Simulation summary

With GFN1-xTB (tight binding), we obtain for SnGeSi in Imm2 (+3% uniaxial strain along [100]) a strain energy per atom of 5.232 meV per atom and a uniaxial tensile stress (negative in compression) of 2.048 GPa. With PET-OMat-S+D3(BJ) (machine-learned potential), we obtain for monoclinic Cu2H2OS in #6 (-2.4% axial strain along [010] at fixed cross-section) (remark: doubtful: it relaxed to a cell whose proportions differ from the given one's by over 8%) a strain energy per atom of 2.647 meV per atom and a uniaxial tensile stress (negative in compression) of -4.061 GPa. Calculations on tetragonal PbTiO3 (uniaxial strain ε = -1.6% along [001]) with PBE yield a strain energy per atom of 0.487 meV per atom and a uniaxial tensile stress (negative in compression) of -0.415 GPa. Calculations on half-Heusler IrMnSb in F-43m (+0.75% biaxial strain in the (111) plane) with MACE-MPA-0 (machine-learned potential) yield a strain energy per atom of 1.417 meV per atom and an average in-plane stress (σ_xx + σ_yy)/2 (tensile > 0) of 1.578 GPa. Calculations on a nanosheet of C (+1% in-plane uniaxial strain perpendicular to the shortest lattice vector, other dimensions fixed) with GFN1-xTB (tight binding) (remark: doubtful: the k-mesh, or the interpolation on it, may be too coarse) yield a strain energy per atom of 2.692 meV per atom and a uniaxial stress as force per unit width (positive for tension) of 3.460 N/m. With HSE06, we obtain for rutile FeF2 in P42/mnm (+3.38% shear strain between [110] and [001]) (remark: doubtful: it includes the strain energy of another functional's geometry) a strain energy per atom of 1.616 meV per atom. Calculations on a sheet of SnSe2 (-1.2% uniaxial strain in its plane, at right angles to a shortest lattice vector) with WC yield a strain energy per atom of 1.273 meV per atom and a uniaxial stress as force per unit width (positive for tension) of -0.746 N/m. Calculations on Ti2TaNbB8 in Pmmm (+3% biaxial strain in the (100) plane) with PET-OMat-S (machine-learned potential) yield a strain energy per atom of 28.56 meV per atom and an average in-plane stress (σ_xx + σ_yy)/2 (tensile > 0) of 16.12 GPa. Calculations on brookite (TiO2) (+1% (001) biaxial strain) with Buckingham (force field) yield a strain energy per atom of 1.910 meV per atom and an average in-plane stress (σ_xx + σ_yy)/2 (tensile > 0) of 2.875 GPa. With PBEsol, we obtain for orthorhombic TaNbP2 in #44 ((001) plane strained biaxially by +3%, remaining dimensions unchanged) a strain energy per atom of 42.39 meV per atom and an average in-plane stress (σ_xx + σ_yy)/2 (tensile > 0) of 13.91 GPa. With Stillinger-Weber (force field), we obtain for CdZnSSe in Pmm2 (+0.8% biaxial strain in the (001) plane) a strain energy per atom of 1.026 meV per atom and an average in-plane stress (σ_xx + σ_yy)/2 (tensile > 0) of 0.861 GPa. Calculations on TiN (sheared by +5.4% between the [110] and [001] axes) with GFN1-xTB (tight binding) yield a strain energy per atom of 8.802 meV per atom and a shearing stress (τ) of 5.608 GPa. With MEAM (force field), we obtain for orthorhombic Fe4Ni3 in #71 ((001) plane strained biaxially by -3.6%, remaining dimensions unchanged) a strain energy per atom of 45.06 meV per atom and an average in-plane stress (σ_xx + σ_yy)/2 (tensile > 0) of -19.05 GPa. With PET-MAD-S 1.6 (machine-learned potential), we obtain for orthorhombic W3GeSi5 in #44 ((001) plane strained biaxially by +1.6%, remaining dimensions unchanged) a strain energy per atom of 9.712 meV per atom and an average in-plane stress (σ_xx + σ_yy)/2 (tensile > 0) of 6.854 GPa. Calculations on monoclinic SnGeSi4N8 in #6 (+1.6% (001) biaxial strain) with PBE (remark: doubtful) yield a strain energy per atom of 5.794 meV per atom. With SevenNet-l3i5 (machine-learned potential), we obtain for monoclinic InGa2AlO6 in #8 (uniaxial strain ε = -2% along [100]) a strain energy per atom of 1.899 meV per atom and a uniaxial tensile stress (negative in compression) of -2.632 GPa. Calculations on D019 YAl3 in #194 ((0001) plane strained biaxially by -3.6%, remaining dimensions unchanged) with PET-OMAD-S (machine-learned potential) yield a strain energy per atom of 25.12 meV per atom and an average in-plane stress (σ_xx + σ_yy)/2 (tensile > 0) of -6.317 GPa. Calculations on GaSb (+1.5% axial strain along [110] at fixed cross-section) with PBE yield a strain energy per atom of 1.572 meV per atom and a uniaxial tensile stress (negative in compression) of 1.249 GPa. Calculations on monoclinic CoPtPd2Si4 in #6 (uniaxial strain ε = -2% along [010]) with MACE-MPA-0 (machine-learned potential) yield a strain energy per atom of 1.519 meV per atom and a uniaxial tensile stress (negative in compression) of -1.720 GPa. With CHGNet 0.3.0 (machine-learned potential), we obtain for orthorhombic Y3GeN3O2 in #42 (+1.5% (001) biaxial strain) a strain energy per atom of 3.460 meV per atom and an average in-plane stress (σ_xx + σ_yy)/2 (tensile > 0) of 2.760 GPa. With r2SCAN, we obtain for rhombohedral Ru4GeSi3 in #146 (+2% (0001) biaxial strain) a strain energy per atom of 14.12 meV per atom and an average in-plane stress (σ_xx + σ_yy)/2 (tensile > 0) of 8.197 GPa. With MACE-MPA-0 (machine-learned potential), we obtain for orthorhombic MnCoF4 in #65 (uniaxial strain ε = -0.8% along [100]) a strain energy per atom of 0.310 meV per atom and a uniaxial tensile stress (negative in compression) of -0.929 GPa. With PET-OMat-S (machine-learned potential), we obtain for Fe6CoPt in P4/mmm (-0.8% biaxial strain in the (100) plane) a strain energy per atom of 1.575 meV per atom and an average in-plane stress (σ_xx + σ_yy)/2 (tensile > 0) of -2.601 GPa. Calculations on rhombohedral ScInO3 in #155 (uniaxial strain ε = +0.5% along [1-100]) with PBEsol yield a strain energy per atom of 0.194 meV per atom and a uniaxial tensile stress (negative in compression) of 0.964 GPa. Calculations on monoclinic K2SnCl6 (+2.4% (010) biaxial strain) with PBEsol yield a strain energy per atom of 1.304 meV per atom and an average in-plane stress (σ_xx + σ_yy)/2 (tensile > 0) of 0.360 GPa. Calculations on Pb2HfNbO6 in P4/mmm (+2.25% biaxial strain in the (100) plane, other dimensions held) with PBE yield a strain energy per atom of 16.93 meV per atom and an average in-plane stress (σ_xx + σ_yy)/2 (tensile > 0) of 8.084 GPa. With MEAM (force field), we obtain for hexagonal FePd in #194 (sheared by +3.6% between the [1-100] and [0001] axes) a strain energy per atom of 1.547 meV per atom and a shearing stress (τ) of 1.006 GPa. With PET-MAD-S 1.6 (machine-learned potential), we obtain for 10H-SiC in P3m1 (+1.2% uniaxial strain along [1-100]) a strain energy per atom of 2.072 meV per atom and a uniaxial tensile stress (negative in compression) of 5.194 GPa. Calculations on Hg4SeTe3 in P-43m (-1.2% uniaxial strain along [111]) with PBE yield a strain energy per atom of 0.652 meV per atom and a uniaxial tensile stress (negative in compression) of -0.511 GPa. With PET-OMat-S (machine-learned potential), we obtain for monoclinic Mo7CrN8 in #8 (-1% (001) biaxial strain) a strain energy per atom of 2.818 meV per atom and an average in-plane stress (σ_xx + σ_yy)/2 (tensile > 0) of -4.620 GPa. With PET-OMat-S (machine-learned potential), we obtain for LuNiFeO4 in R3m (-2% biaxial strain in the (0001) plane) a strain energy per atom of 8.256 meV per atom and an average in-plane stress (σ_xx + σ_yy)/2 (tensile > 0) of -5.562 GPa. With MACE-MPA-0 (machine-learned potential), we obtain for orthorhombic Ce2Al2GeSi in #44 (uniaxial strain ε = +1% along [001]) a strain energy per atom of 0.920 meV per atom and a uniaxial tensile stress (negative in compression) of 1.349 GPa.